Computed values

DFT-r2SCAN predicts that ZrNbWN₅ (Pnma, #62) has a ρ_calc of 6.92 g/cc and an atomisation energy per atom of 6.58 eV per atom.
r2SCAN+U predicts that MgZn₂FeSn₂O₈ (P222₁, #17) has a ρ_calc of 5.89 g/cc and an E_hull (compound itself excluded from the hull) of -5 meV/atom.
DFT-r2SCAN gives CaLa₂IrO₆ (C2/m, #12) a ρ_calc of 6.85 g/cc, an E_hull (compound itself excluded from the hull) of 65 meV/atom and an atomisation energy per atom of 6.16 eV per atom.
DFT-r2SCAN predicts that Y8Si (P4/mmm) has a ρ_calc of 4.08 g/cc, an E_hull (compound itself excluded from the hull) of 203 meV/atom, an atomisation energy per atom of 4.21 eV per atom and a DOS at E_F of 0.96 per eV per atom.